Computed values

Compound  Space group  Case  Method  Result  measured
WCo2Ni  P4/mmm  -  HSE06 hybrid DFT  E_form 0.46 eV/atom  -
3R-molybdenum disulphide  -  -  RPA@r²SCAN  E_form -1.04 eV/atom  MoS2 (P63/mmc): formation enthalpy -276.01 kJ/mol, or -0.95355 eV/atom (298 K)
lithium scandate (LiScO2)  I-42d  -  DFT (PBEsol)  E_form -2.88 eV/atom  -
ordered Sn0.5Ge0.5  P-3m1  +0.8% biaxial strain in the (0001) plane  r2SCAN meta-GGA  lattice strain perpendicular to the (0001) planes -0.409 %  -